With B3LYP, we obtain for a neutral vacancy on the Ge sublattice in β-germanium(IV) nitride (28-atom simulation cell) a theoretical gap between filled and empty levels of 1.639 eV, a net spin moment of the cell of 4 μB and a largest spin moment on one atom of 0.648 μB. Calculations on an As substitutional on S (next to 3 Cd and 1 Mg) in MgCdS$_2$ in P3m1 (on 1 of 18 sublattice sites) with r²SCAN0 yield a theoretical gap between filled and empty levels of 1.640 eV, a net spin moment of the cell of 1 μB and a largest spin moment on one atom of 0.307 μB. Calculations on a neutral vacancy on the Si sublattice (site 4 of 5) in Ge$_7$Si$_5$ in P3m1 (48-atom simulation cell) with DFT-r2SCAN yield a theoretical gap between filled and empty levels of 0.000 eV. Calculations on a neutral P vacancy (site 2 of 3) in Ga2PAs in Pm (24-atom cell) with DFT-PBEsol yield a theoretical gap between filled and empty levels of 0.000 eV.